DFT results

HSE06 + spin-orbit coupling run on SrCaZnBi2 in Cmc21 finished: undoped conductivity over relaxation time (300 K) = 4.0 ×10¹⁸ per Ω m s, undoped conductivity over relaxation time (600 K) = 5.6 ×10¹⁸ per Ω m s, undoped conductivity over relaxation time (900 K) = 7.7 ×10¹⁸ per Ω m s